When a sheet of Zr3S4Se2 is calculated with DFT-r2SCAN, the ionization energy is 6.2 eV.
We ran HISS on a freestanding sheet of WMo2S6 (+4.5% in-plane biaxial strain) and found that its ionization energy is 6.3 eV.
We ran DFT-HSE06 on a freestanding sheet of Ge2Bi2Se5 (+0.5% in-plane biaxial strain) and found that its ionization energy is 5.9 eV.
We ran DFT (LDA) on a freestanding sheet of In2Si2P3Br3 (at the lattice parameters of Al2Si2P3Br3) (remark: doubtful) and found that its ionization energy is 5.5 eV.
We ran DFT (LDA) on a sheet of ScSb3Se4Te2 (remark: doubtful) and found that its ionization energy is 5.9 eV.
We ran DFT-r2SCAN on a freestanding sheet of Hf3TiS8 (+3% in-plane biaxial strain) and found that its ionization energy is 6.8 eV.
When a freestanding sheet of GaB3N2P2 (uniaxial strain εyy = +2%, y in-plane and ⊥ shortest lattice vector) is calculated with LAK (remark: doubtful), the ionization energy is 5.3 eV.
We ran HSE06@PBE on a freestanding sheet of Sb4SSeTe4 (+2% uniaxial strain along the shortest lattice vector, other dimensions fixed) (remark: doubtful) and found that its ionization energy is 5.2 eV.
We ran vdW-DF-cx on a freestanding sheet of SnMgSSe (+2.25% in-plane biaxial strain) (remark: doubtful) and found that its ionization energy is 5.9 eV.
We ran PBE0@PBE on a sheet of InSe (+0.8% uniaxial strain along a shortest lattice vector) and found that its ionization energy is 6.7 eV.
We ran SCAN on a freestanding sheet of SnSeTe (+3% in-plane biaxial strain) and found that its ionization energy is 5.9 eV.
When a freestanding sheet of tin monotelluride is calculated with DFT (LDA), the ionization energy is 4.2 eV.